First-principles data

Formula, Symmetry, System, Functional, Remark, Result
rutile-structured TiO2 with Ti-site co-substitution of 2 Mg and 4 Sb per 12-f.u. supercell, -, "lowest arrangement found, stress-free, space group Pmmn, the ideal rutile cell's axes a ≤ b", LDA, not checked against measurements, "cell length a 4.599 Å; b lattice parameter 4.599 Å; lattice parameter c 3.023 Å; cell volume per formula unit 31.97 Å^3; maximum absolute deviation of the lattice angles α, β, γ from 90° 0.5 degrees"
bare β-Mo2N(001), -, "ordered monolayer of the thiol C4H10S (R-SH → RS* + ½ H2, R = butyl), 3.69 molecules per nm², 2 per cell", rev-vdW-DF2, not checked against measurements; r2SCAN+rVV10's magnetism here may be an artefact, bare-substrate work function 4.14 eV
the reaction SiF2* → SiF* + F* on Si-terminated ZrSi2(021) (axes c < a < b), -, -, harmonic transition-state theory on optB88-vdW//rev-vdW-DF2, "the same calculation in rev-vdW-DF2 missed its lab check on barriers; the barrier may be too low, as DFT didn't follow the whole path", "200 °C forward rate constant, log10(k/s⁻¹) 5.8; 300 °C forward rate constant, log10(k/s⁻¹) 7.0; 400 °C forward rate constant, log10(k/s⁻¹) 7.8; log10 of the backward rate constant in site⁻¹ s⁻¹ at 300 °C and unit coverages 5.5; log10 of the reactive uptake coefficient per gas-surface collision at T = 300 °C 0.0"
"aminated m-HfO2(001) (3.8 μ-NH2 nm⁻², 3.8 μ-OH nm⁻²)", -, "O atom (bonded to C) of intact adsorbed CO, coverage 0.95 per nm²", HSE06 ΔSCF on r²SCAN+rVV10 geometries, "its lab check passed, but had no case like this; the surface is metastable, as it has a lower form; less sure, as electrons probably drifted into a level that the hole pulls down", BE(O 1s) relative to E_vac of the surface prior to adsorption (single-line experimental calibration) 540.08 eV; O 1s BE shift from the substrate signal 5.39 eV
amorphous In-Zn oxide (In:Zn = 2:1), -, "In atom (bonded to 6 O; 3.49 Å from the defect) at interstitial H (charge -1; as H on metal; nearest metals Zn at 2.0 Å, In at 2.0 Å, Zn at 2.0 Å, Zn at 2.3 Å and Zn at 3.1 Å)", HSE06 on r²SCAN geometries, "such values missed their lab check, which had only other elements; a learned potential made the glass; it may ionize in a larger cell; usually not the lowest form at this charge; the sign means little, as η is near 1", ¹¹⁵In NMR quadrupolar coupling parameter C_Q -142 MHz
α-quartz SiO2, P3221, "carbon–aluminum defect pair (C_{Si}–Al_{Si}), net spin 1 μB at charge 0 and 0 μB at charge -1", DD-r²SCAN, such values missed their lab check, vertical emission energy for radiative electron capture at charge state 0 3.98 eV; Franck-Condon photoionization energy for electron release from charge -1 8.87 eV; vertical emission energy for recombination of a valence band hole with the defect in charge state -1 1.71 eV; vertical photoionization energy for hole emission from charge state 0 6.60 eV
alpha-Al2O3, R-3c, "Ga on Al's site next to Y on Al's site, in its lowest form at each charge", DD-r²SCAN, not checked against measurements, "relaxation volume in charge state +1 with the Fermi level at the valence band maximum 16.9 Å^3; relaxation volume of the defect with charge +1, electron chemical potential at the CBM 24.9 Å^3"
Ge4Se3S, P-1, "silicon atom occupying a selenium lattice site (Si_{Se}), an ordered alloy, on the 2i site with 3 Ge neighbours at a mean 2.57 Å", r²SCAN+rVV10 with HSE06 band edges, -, zero-phonon line (ZPL) for electron capture at q = +2 0.85 eV
clean GaN(10-10) surface, -, "reaction NH3(g) → NH2* + H* (dissociative adsorption; NH2 goes to the B atom and H to the N atom) at two bonded surface atoms (bare B and bare N), 1.32 nm² cell", r²SCAN+rVV10, -, "ΔE_ZPE of the TS with respect to the separated reactants -0.02 eV; ΔE_ZPE of the product state, referenced to the separated reactants 0.12 eV"
amorphous gallium zinc oxide with an atomic Ga:Zn ratio of 5:1, -, "Ga atom (with a share of the trapped electrons; neighbours O at 1.91, 2.09, 2.18 and 2.27 Å; nearest metal Zn at 2.58 Å; 1.52 Å from the defect) at an O vacancy with one H 2.4 Å away (charge -1; as H on metal; the missing O was bonded to 2 Ga and 1 Zn; the metals nearest to the vacant site are Ga at 1.5 Å, Zn at 1.7 Å, Ga at 2.1 Å, Ga at 2.6 Å and Ga at 2.9 Å)", LAK on r²SCAN geometries, such values missed their lab check; a learned potential made the glass; metals trap two of the electrons, nuclear quadrupole coupling constant C_Q of ⁷¹Ga -24.7 MHz; quadrupole asymmetry parameter η 0.66
wurtzite-phase Al0.86B0.14N (0001) layer between two grounded W-terminated WN (0001) contacts, -, "8 cation planes thick, ordered alloy with zigzag chains of the rarer cation, NiAs-type WN strained to fit the film, single domain", r²SCAN+rVV10, not checked against measurements; the electrode is strained by up to 5.5%; an interface reacted, internal electric field along the film normal (positive along the polarization) 1.7 MV/cm
amorphous indium zinc oxide with an atomic In:Zn ratio of 1:5, -, "Zn atom (bonded to 4 O; 3.76 Å from the defect) at an O vacancy holding two H (charge 0; as two H on metals; the missing O was bonded to 2 In and 2 Zn; nearest metals Zn at 2.1 Å, Zn at 2.1 Å, In at 2.2 Å, In at 2.8 Å and Zn at 3.2 Å)", r2SCAN, such values missed their lab check; a learned potential made the glass, ⁶⁷Zn C_Q 25.0 MHz; quadrupole asymmetry parameter η 0.16
the gas-phase ion-pair formation e⁻ + YCp2(SiH3) → YCp2⁺ + SiH3⁻ + e⁻, -, -, ωB97M-V//ωB97X-D3(BJ), not checked against measurements, thermochemical threshold E_th(0 K) 6.15 eV
wurtzite-phase Al0.86B0.14N (0001) layer between two grounded N-terminated MoN (0001) contacts, -, "8 cation planes thick, ordered alloy with zigzag chains of the rarer cation, NiAs-type MoN strained to fit the film, abrupt single-domain model", TASK on r²SCAN+rVV10 geometries, the same calculation in HSE06 missed its lab check; the electrode is strained by up to 6.4%; an electrode reconstructed; sensitive to spin, n-type SBH (polarization away from the interface) 5.37 eV; n-type SBH (polarization into the interface) 3.79 eV; hole barrier height for polarization directed away from the interface 0.62 eV; hole barrier Φ_h at the interface with positive bound polarization charge 2.20 eV
HfN, Fm-3m, "free-standing [100] nanowire (d = 0.62 nm), 12 atoms per repeat, as Hf6N6, 300 K, current along the wire", r2SCAN, not checked against measurements, G_ball (ΔE_F = -0.2 eV) 4.00 G₀; G_ball (ΔE_F = -0.1 eV) 4.46 G₀; G_ball (ΔE_F = +0.1 eV) 5.03 G₀; G_ball (ΔE_F = +0.2 eV) 5.54 G₀
near-interfacial V_O center in the SiO2 (amorphous)/β-Ga2O3(-201) stack, -, "0.4 Å into the amorphous SiO2 from interface 1, total charge +2, reaction: H in the O vacancy + H on a nearby anion → the vacancy + H2", r2SCAN, "one path at one site in one model; an end point may not be fully relaxed; more than one step, with one saddle converged; the products have a lower arrangement; not checked against measurements", "back-reaction barrier, E_b,rev 1.06 eV"
MgO, -, "technetium atom occupying a magnesium lattice site (Tc_{Mg}), charge +2, spin 3/2, about Oh symmetry, nucleus: O with 1 Tc at 2.02 Å and 5 Mg at 2.15 to 2.24 Å, 2.02 Å from the atom with the most spin, mean of 6 alike", r²SCAN on HSE06 geometries, -, electric quadrupole interaction constant eQV_zz/h of O-17 -2.90 MHz; site spin magnetisation (Voronoi-cell integration) 0.105 electrons
InP, F-43m, "ordered alloy with S substituting for 1 of 8 P atoms, neutral In8P7S cell of symmetry F-43m, in tension along [111], other stresses relaxed", r2SCAN, -, lateral strain normal to both the tensile axis and [1-10] at 1% elongation -0.3 %; lateral strain normal to both the tensile axis and [1-10] at 2.5% elongation -0.7 %; lateral strain normal to both the tensile axis and [1-10] at 5% elongation -1.3 %; lateral strain normal to both the tensile axis and [1-10] at 7.5% elongation -1.8 %; lateral strain normal to both the tensile axis and [1-10] at 10% elongation -2.3 %; lateral strain normal to both the tensile axis and [1-10] at 12.5% elongation -2.6 %
4H-SiC, -, "magnesium–chlorine defect pair (Mg_{Si}–Cl_{C}), 4H polytype, charge +1, on the C site with 4 Si at 1.89 Å and the Si site with 4 C at 1.89 to 1.90 Å", r2SCAN, -, q_Bader(C) averaged over 3 atoms 2.5 Å from the defect center -2.75 e; q_Bader(Si) averaged over 2 atoms 2.8 Å from the defect center 2.71 e; QTAIM charge of a single Si atom 2.9 Å away from the defect centre 2.72 e; QTAIM charge of a single C atom 3.3 Å away from the defect centre -2.74 e; q_Bader(Si) averaged over 2 atoms 3.6 Å from the defect center 2.75 e; QTAIM charge of a single Si atom 3.7 Å away from the defect centre 2.73 e
tetragonal perovskite BaTiO3, -, niobium atom occupying a barium lattice site (Nb_{Ba}), HSE06, the perfect host is probably unstable at 0 K, "zero-phonon line for hole capture in charge state +2 2.42 eV; d_FC (hole capture, initial charge state +2) 1.20 eV; mean energy of the phonons coupled to hole capture by a centre of charge +2 64 meV; classical hole capture barrier (q = +2) 0.31 eV; emission maximum assuming radiative hole capture by a center of charge +2 1.22 eV; emission linewidth at 300 K for hole capture by the +2 charge state 0.71 eV"
cubic Y2O3, Ia-3, "interstitial phosphorus diffusion, path: the lowest for long-range travel, charge -1", r2SCAN, a rival form or path lies close; not checked against measurements, "lowest principal component of the activation elastic dipole tensor, transition state minus the orientation average of the ground state (positive if the crystal expands) -4.1 eV; middle eigenvalue of ΔP = P_saddle − ⟨P_ground state⟩, with ⟨ ⟩ the average over orientations (positive for lattice expansion) 1.7 eV; highest principal value of the activation elastic dipole tensor (saddle point minus orientation-averaged ground state, positive for expansion) 13.5 eV"
HfZrO4, Pc, "tungsten–lanthanum defect pair (W_{Hf}–La_{Zr}), polar orthorhombic phase, Hf and Zr in alternate (001) planes, charge -2, spin 3/2, about C1 symmetry, nucleus: O with 2 Zr at 2.01 to 2.14 Å and 1 W at 2.06 Å, 2.06 Å from the atom with the most spin", HSE06, "the sign means little, as η is near 1", electric quadrupole interaction constant eQV_zz/h of O-17 -2.04 MHz; η 1
Al2SbAs, P-4m2, "interstitial silver (Ag_{i}), an ordered alloy, in the growth that favours it most, with chemical potentials relative to the elements of 0 eV for Ag", r²SCAN+rVV10 with HSE06 band edges, a lower state may be missing; not checked against measurements, formation energy in the +1 charge state with the Fermi level at the valence band maximum 0.57 eV; formation energy with the Fermi level at midgap 1.24 eV
gaseous PH2(iPr), -, name: isopropylphosphine, binary-encounter-Bethe (BEB) theory on G0W0 levels//ωB97X-D3(BJ), not checked against measurements, total electron-impact ionization cross section Q_ion(70 eV) 13.5 Å²; total electron-impact ionization cross section Q_ion(100 eV) 12.9 Å²; total electron-impact ionization cross section Q_ion(200 eV) 9.89 Å²; total electron-impact ionization cross section Q_ion(500 eV) 5.64 Å²; total electron-impact ionization cross section Q_ion(1000 eV) 3.38 Å²
Zr adatom on free-standing monolayer 2H-MoSe2, -, -, HSE06, "the same atoms are lower as another defect; such sites, shapes and spins missed their lab check", "total magnetic moment (spin only) in charge state -1 5 Bohr magnetons; shortest Zr–Se bond length, charge state -1 2.53 Å; Zr height above the top atomic layer in charge state -1 1.61 Å; Bader partial charge on the Zr atom, cell charge -1 1.06 e"
RuCl2(CO)3* dissociation to RuCl(CO)3* + Cl* on Al/Ru(0001) with 13.8 Al atoms/nm², -, 1.02 nm² cell, optB88-vdW//rev-vdW-DF2, the same calculation in rev-vdW-DF2 missed its lab check on clean surfaces' barriers, "E_TS relative to the gas-phase reactant -3.51 eV; E_TS(covered) − E_TS(clean), both relative to the gas phase 1.20 eV"
amorphous oxide with a metal composition of In:Ga:Zn = 1:2:1, -, "In atom (bonded to 5 O and 1 H; to 5 O without the defect; 1.87 Å from the defect) at an O vacancy holding one H (charge +1; as H on metal; the missing O was bonded to 1 In and 2 Zn; nearest metals Zn at 1.9 Å, In at 1.9 Å, Zn at 1.9 Å, Ga at 3.5 Å and Ga at 3.7 Å)", r2SCAN, "not checked against measurements; a learned potential made the glass; includes a lasting rearrangement of the glass; without the cell's charged background, about 0.2 eV higher per unit of positive charge; with the core hole its sign may differ", "initial-state In 1s core-level shift (CLS) from the mean In binding energy in the defect-free film 0.36 eV; In 1s binding energy shift in the initial-state approximation, relative to the same atom without the defect 0.06 eV"
gas-phase reaction MoH2Cp2 + cyclo[NHSiH2NHSiH2] → MoH(cyclo[NSiH2NHSiH2])Cp2 + H2, -, second reactant: a molecular model of a silazane ring of two Si; surface modeled: silicon nitride, transition-state theory with Eckart tunneling on ωB97M-V//ωB97X-D3(BJ), not checked against measurements; a structure keeps a stray imaginary mode, log10 of the high-pressure-limit rate constant (cm³ molecule⁻¹ s⁻¹) at 100 °C -48.0; log10 of the high-pressure-limit rate constant (cm³ molecule⁻¹ s⁻¹) at 200 °C -41.1; log10 of the high-pressure-limit rate constant (cm³ molecule⁻¹ s⁻¹) at 300 °C -36.5; log10 of the high-pressure-limit rate constant (cm³ molecule⁻¹ s⁻¹) at 400 °C -33.2
GaF3(01-12) with one added GaF3 unit, -, "reaction Ga* + F* + HCOOH(g) → Ga(HCOO)* + HF(g) at the added Ga atom (originally bonded to 6 F), 2.01 nm² cell", rev-vdW-DF2//r²SCAN+rVV10, not checked against measurements; a state may be metastable, reaction energy for uptake of the ligand -0.59 eV
Si2ON2, Cmc21, rhenium atom occupying a silicon lattice site (Re_{Si}), HSE06, "spin-orbit coupling matters here, and is left out; less sure for a partly filled d or f shell; a charge may not be stable; the host's gap may be too narrow", (-1/0) level relative to the valence band maximum 4.49 eV; (-1/0) level's depth below the conduction band minimum 2.11 eV; (-2/-1) level relative to the valence band maximum 4.72 eV; (-2/-1) level's depth below the conduction band minimum 1.87 eV
diffusion of the interstitial N along the coincidence interface of RhAl(110) with O-terminated α-quartz SiO2(0001), -, "matched at 10:6 surface cells, rotated by 0°, SiO2 strained by 0.9% and -1.1%", PBEsol, "the same calculation in r2SCAN missed its lab check; an idealized interface; metastable, as the host can rebuild around the defect", defect segregation energy with respect to bulk RhAl (negative = bound) -3.26 eV
reaction Pt(CH3)2(cod)(g) + 10 HCOOH(g) → Pt(s) + 20 CO(g) + 19 H2(g), -, "cod: 1,5-cyclooctadiene", rev-vdW-DF2, "this method missed its lab check, putting depositions too far uphill", "ΔE_elec of reaction 25.44 eV; thermodynamic driving force as ΔG of reaction at 200 °C, each gas at 1 bar 2.21 eV; thermodynamic driving force as ΔG of reaction at 300 °C, each gas at 1 bar -1.64 eV; thermodynamic driving force as ΔG of reaction at 400 °C, each gas at 1 bar -5.52 eV"